First-principles data

Within HSE06 on r²SCAN geometries, cubic SiC (3C, F-43m) with 3.12% of the silicon atoms replaced by gallium (1.5×10²¹ cm⁻³) (neutral dopants arranged periodically, fixed undoped r2SCAN cell, without spin-orbit interaction) (remark: this method missed its lab check) is found to have a calculated shift in bandgap energy from the undoped to the doped crystal (host-like band edges) of -0.066 eV.
ZnO (P63mc) with Hf on 1.39% of the Zn sites (5.9×10²⁰ cm⁻³) (periodic array of neutral dopants, at the undoped r2SCAN lattice, no spin-orbit coupling) was studied in LAK on r²SCAN geometries (remark: the same calculation in HSE06 missed its lab check), where its calculated shift in bandgap energy from the undoped to the doped crystal (host-like band edges) equals -0.020 eV.
Zr-doped InGaZnO4 (R3m, 6.25% of Ga sites, 7.7×10²⁰ cm⁻³) (Ga and Zn on separate crystal planes, periodically arranged neutral dopants, cell fixed to the undoped r2SCAN one, spin-orbit interaction omitted) was studied in LAK on r²SCAN geometries (remark: the same calculation in HSE06 missed its lab check), where its calculated shift in bandgap energy from the undoped to the doped crystal (host-like band edges) equals 0.069 eV.
Within TASK on r²SCAN+rVV10 geometries, Nb-substituted 2H-WSe2 (P63/mmc, 4.17% of W replaced, N_Nb = 6.7×10²⁰ cm⁻³) (layered bulk crystal, periodic neutral dopants, pristine r2SCAN+rVV10 cell, no SOC) (remark: the same calculation in HSE06 missed its lab check) is found to have a calculated shift in bandgap energy from the undoped to the doped crystal (host-like band edges) of -0.047 eV.